First-principles data

compound & symmetry & system & method & net spin magnetisation per cell [Bohr magnetons] & largest on-site spin moment [Bohr magnetons] \\
\hline
CaLaFe2O6 & R32 & neutral Fe vacancy, 40-atom cell & HSE06 hybrid DFT & 28 & 3.912 \\